{"compound": "tetragonal CHN", "method": "HSE06+D3", "remark": "doubtful: two programs disagree under rVV10", "V/N [Å3/atom]": 13.9}
{"compound": "cubic CrNi7", "space_group": "Fm-3m", "method": "BLYP", "remark": "doubtful: it includes the strain energy of another functional's geometry", "E_form [eV atom⁻¹]": 0.08}
{"compound": "trigonal Co2AuCuSn4", "space_group": "P-3m1", "method": "r²SCAN", "average DOS within approximately ±0.2 eV of the Fermi level [states/eV per atom]": 0.565, "G_VRH [GPa]": 46.98, "Young's modulus E in the Hill approximation [GPa]": 123.8, "C11 [GPa]": 163.0, "C12 [GPa]": 93.98, "C13 [GPa]": 76.15}
{"compound": "monoclinic Ca2V3O8", "space_group": "C2/m", "system": "-1.5% (001) biaxial strain", "method": "GGA-PBEsol", "computed VBM–CBM gap [eV]": 0.00}
{"compound": "Ru2Rh3Ag3", "space_group": "Pmm2", "method": "SevenNet-l3i5 (machine-learned potential)", "V/N [Å3/atom]": 15.4}
{"compound": "La2OsIrSi4", "space_group": "Amm2", "method": "AM05", "remark": "doubtful: it includes the strain energy of another functional's geometry", "E_form [eV atom⁻¹]": -0.87}
{"compound": "tetragonal TaNi4Al5", "space_group": "P4/mmm", "method": "r²SCAN", "average DOS within approximately ±0.2 eV of the Fermi level [states/eV per atom]": 0.378}
{"compound": "tetragonal Ba2Ag4Sn3P", "space_group": "P-4m2", "system": "[110], [001] shear strain component = +3%", "method": "r²SCAN", "computed VBM–CBM gap [eV]": 0.00}